Computed values

GGA-PBEsol run on Ag3 Ca3 P1 Sb2 (space group #189) finished: cell volume per atom = 22.4 A^3/atom